Nb2WCo9 (space group R3m) by r²SCAN (remark: doubtful: it includes the strain energy of another functional's geometry) → energy of formation 0.05 eV/atom
(11-20)-oriented GaBAs2 surface (space group R3m), d_slab = 14.9 Å by HSE06@PBE → ionization energy 4.88 eV
Ti4TaNb2Al9 (space group Pmmm), neutral Al_Ti (site 2 of 4), 32 atoms/cell by LDA → density of states within about 0.4 eV of the Fermi level 0.592 states/eV per atom
BC2N (space group Pmm2) by HSE06@PBE → calculated widest gap near the Fermi level 2.826 eV, calculated gap between filled and empty levels 2.826 eV; vs expt.: BC2N (phase not stated): band gap = 2.0 eV